Computed values

At the r²SCAN+rVV10 level, HfO2:Nd (Pca2₁, 6.25% cation-site substitution, 1.56% of O sites vacant for charge balance) ((111) film at 0% biaxial strain, one quasi-random Hf30Nd2O63 cell, single domain, axis 1 the long one and 3 along the polarization as counted from fluorite) (remark: not checked against measurements) shows a piezoelectric strain coefficient d33,f of a clamped thin film, normal to the film plane of -2.65 pm/V. According to PBEsol, HfO2:Ba (Pca2₁, 3.12% cation-site substitution, 1.56% of O sites vacant for charge balance) ((001) film at 0% biaxial strain, one quasi-random Hf31BaO63 cell, single domain, axis 1 the long one and 3 along the polarization as counted from fluorite) (remark: not checked against measurements) has a piezoelectric strain coefficient d33,f of a clamped thin film, normal to the film plane of -3.70 pm/V. At the r²SCAN+rVV10 level, HfO2 (Pca2₁) doped with Si at 6.25% of the cation sublattice ((111) film at -2% biaxial strain, one quasi-random Hf30Si2O64 cell, single domain, axis 1 the long one and 3 along the polarization as counted from fluorite) (remark: not checked against measurements) shows a piezoelectric strain coefficient d33,f of a clamped thin film, normal to the film plane of -8.47 pm/V. According to r²SCAN+rVV10, HfO2:Mg (Pca2₁, 3.12% cation-site substitution, 1.56% of O sites vacant for charge balance) ((001) film at -1% biaxial strain, one quasi-random Hf31MgO63 cell, single domain, axis 1 the long one and 3 along the polarization as counted from fluorite) (remark: not checked against measurements) has a piezoelectric strain coefficient d33,f of a clamped thin film, normal to the film plane of -2.26 pm/V. According to LDA, HfO2:Ca (Pca2₁, 6.25% cation-site substitution, 3.12% of O sites vacant for charge balance) ((001) film at -2% biaxial strain, one quasi-random Hf30Ca2O62 cell, single domain, axis 1 the long one and 3 along the polarization as counted from fluorite) (remark: not checked against measurements) has a piezoelectric strain coefficient d33,f of a clamped thin film, normal to the film plane of -1.88 pm/V. According to LDA, boron-doped wurtzite Al0.67Sc0.33N (8.33% of cation sites) ((0001) film at +2% biaxial strain, one quasi-random Al28Sc16B4N48 cell, single domain) (remark: the same calculation in r2SCAN+rVV10 missed its lab check) has a piezoelectric strain coefficient d33,f of a clamped thin film, normal to the film plane of 25.55 pm/V. According to LDA, Hf0.5Zr0.5O2:La (Pca2₁, 6.25% cation-site substitution, 1.56% of O sites vacant for charge balance) ((111) film at -1% biaxial strain, one quasi-random Hf15Zr15La2O63 cell, single domain, axis 1 the long one and 3 along the polarization as counted from fluorite) (remark: not checked against measurements) has a piezoelectric strain coefficient d33,f of a clamped thin film, normal to the film plane of -3.58 pm/V. At the LDA level, polar orthorhombic (Pca21) HfO2 with W on 12.5% of the cation sites and compensating vacancies on 6.25% of the cation sites (stress-free, one quasi-random Hf26W4O64 cell, single domain, axis 1 the long one and 3 along the polarization as counted from fluorite) (remark: not checked against measurements) shows a clamped-film piezoelectric coefficient d33,f along c of -5.34 pm/V.